First-principles data

At the r2SCAN+rVV10 level, Ta7HgTeSe (P4/nmm) shows a G of 37 GPa and a Young's modulus of 95 GPa.
According to hybrid DFT (HSE06), In2Mg9O12 (P-3m1) has a theoretical VBM–CBM gap of 4.5 eV.
According to r2SCAN+rVV10, the (0001) surface of Na4Sn3GeP4 (P3m1) has a γ_surf of 0.6 J m-2.
At the r2SCAN+U level, Ni6Sc2O9 (P-31m) shows a volume per atom of 10 Å³/atom.
According to hybrid DFT (HSE06), V3Ca2O8 (C2/m) (remark: the magnetic order is undecided) has a net spin moment of 0.2 μB/atom.
At the DFT (r2SCAN) level, the (10-10) face of Pb3AgSiSe4Br3 (P63) shows an ionization potential of 6.1 eV.
At the DFT (r2SCAN) level, GaNi2Si3 (P42/mcm) shows a volume per atom of 13 Å³/atom.
At the r2SCAN+rVV10 level, BiGeTe3 (C2/m) shows a volume per atom of 35 Å³/atom.